{"compound": "non-crystalline In-Ga oxide of metal composition In:Ga = 1:1", "system": "H atom (neighbours Ga at 1.66 Å (which has 3 O), In at 2.26 Å (5 O); nearest O at 2.65 and 2.79 Å) at an O vacancy holding two H (charge +2; as one H on metal and a hydroxyl; the missing O was bonded to 2 In and 1 Ga; nearest metals Ga at 1.9 Å, In at 2.3 Å, In at 2.3 Å, Ga at 3.6 Å and In at 3.7 Å)", "method": "HSE06 on r²SCAN geometries", "remark": "such values missed their lab check, which had only other elements; a learned potential made the glass", "²H quadrupolar coupling constant (C_Q) [MHz]": 0.062, "asymmetry parameter η of the electric field gradient tensor": 0.24}
{"compound": "amorphous InGaZnO4 (cooled at 270 K/ps)", "system": "H atom (neighbours Zn at 1.69 Å (which has 3 O), Zn at 1.72 Å (3 O), In at 2.34 Å (2 O); nearest O at 2.57 and 2.81 Å) at an O vacancy holding one H (charge -1; as H on metal; the missing O was bonded to 2 In and 2 Zn; nearest metals Zn at 1.7 Å, Zn at 1.9 Å, In at 2.7 Å, In at 2.7 Å and Ga at 3.2 Å)", "method": "HSE06 on r²SCAN geometries", "remark": "such values missed their lab check, which had only other elements; a learned potential made the glass; metals trap two of the electrons, and in HSE06 such forms are almost never as stable as charge +1; includes a lasting rearrangement of the glass", "²H quadrupolar coupling constant (C_Q) [MHz]": 0.053, "asymmetry parameter η of the electric field gradient tensor": 0.61}
{"compound": "amorphous In-Ga-Zn oxide (In:Ga:Zn = 1:2:1)", "system": "H atom (neighbours Zn at 1.70 Å (which has 3 O), In at 1.95 Å (5 O); nearest O at 2.56 and 2.70 Å) at an O vacancy holding two H (charge +2; as one H on metal and a hydroxyl; the missing O was bonded to 1 In, 2 Ga and 1 Zn; nearest metals Zn at 1.8 Å, In at 2.0 Å, Ga at 2.4 Å, Ga at 2.8 Å and Ga at 3.2 Å)", "method": "LAK on r²SCAN geometries", "remark": "such values missed their lab check, which had only other elements; a learned potential made the glass; includes a lasting rearrangement of the glass", "²H quadrupolar coupling constant (C_Q) [MHz]": 0.056, "asymmetry parameter η of the electric field gradient tensor": 0.31}
{"compound": "non-crystalline In-Zn oxide of metal composition In:Zn = 1:3", "system": "H atom (of a hydroxyl; nearest O at 0.970 and 2.19 Å; its O has Zn at 2.04 Å (which has 5 O), Zn at 2.10 Å (4 O), In at 2.32 Å (6 O)) at interstitial H (charge +1; as a hydroxyl; nearest metals Zn at 2.4 Å, Zn at 2.4 Å, Zn at 2.4 Å, In at 2.5 Å and In at 2.7 Å)", "method": "HSE06 on r²SCAN geometries", "remark": "such values missed their lab check, which had only other elements; a learned potential made the glass", "²H quadrupolar coupling constant (C_Q) [MHz]": 0.285, "asymmetry parameter η of the electric field gradient tensor": 0.04}